## cubic CuVO3 [Im-3, #204]
DFT (r2SCAN) results
density: 5.74 g/cm³
energy above competing phases: 76 meV/atom
cohesive energy: 5.26 eV/atom
states at Fermi level: 0.27 per eV per atom

## orthorhombic CuSiO3 [Pmma, #51]
r2SCAN+U+rVV10 results
density: 4.16 g/cm³
energy above competing phases: 35 meV/atom

## popovite (Cu5O2(AsO4)2)
r2SCAN+U results
density: 5.30 g/cm³
energy above competing phases: 8 meV/atom

## ZrNF [P21/c]
DFT (r2SCAN) results
density: 5.43 g/cm³
energy above competing phases: -100 meV/atom
cohesive energy: 6.62 eV/atom